Q: What does r2SCAN give for Cs5HBr3F (Cm)?
A: The mean distance from F to its 6 nearest neighbours is 3.156 Å and the mean distance from Br to its 6 nearest neighbours is 3.596 Å.

Q: What does HSE12s+SOC give for Ba4Mg2BiAsSb2 (Pm)?
A: The volume is 37.2 Å³/atom.

Task: estimate the PBEsol result for BaMg2Si2 (I4/mmm).
Answer: density of states within about 0.2 eV of the Fermi level 0.306 states/eV per atom, Drude plasma energy (in the basal plane) 2.557 eV, resistivity times mean free path, ρλ (mean over directions) 41.40 10⁻¹⁶ Ω m² and resistivity times mean free path, ρλ (in the basal plane) 41.60 10⁻¹⁶ Ω m²

Q: What does RPA@r2SCAN give for CaPdTe (P-6m2) (remark: doubtful: it includes the strain energy of another functional's geometry)?
A: The formation energy is -1.13 eV/atom.